Computed values

compound, case, theory, remark, log10 of the ratio of the uptake rate on W(110) to that on SiOCH at 150 °C, log10 of the ratio of the uptake rate on W(110) to that on SiOCH at 250 °C, log10 of the ratio of the uptake rate on W(110) to that on SiOCH at 350 °C
"bare W(110) versus methylated amorphous SiO2 (a model of SiOCH), with 2.8 Si-CH3 and 1.4 OH per nm²", "initial uptake of bis(ethylcyclopentadienyl)ruthenium after the inhibitor (dimethylamino)trimethylsilane (100 Pa; a full layer wherever it stays), precursor at 10 Pa", transition-state theory on rev-vdW-DF2//r²SCAN+rVV10 (no better than guessing on published processes), "this method missed its lab check on sticking probabilities; first steps on ideal surfaces, not a film's selectivity; one patch of a glass that a learned potential made; the slab may have a lower form; this approach missed its lab check on selectivity; uptake on W(110) may be too high", 13.8, 10.0, 7.8